Bi4Ti3O12 (Fmm2): calculated and measured properties

### Density
| source | value | notes |
|---|---|---|
| r2SCAN+rVV10 | 7.97 g/cm³ | calculated |
| DFT (PBE) | 7.49 g/cm³ | calculated |
| measured | 7850 kg/m³, or 7.85 g/cm³ | - |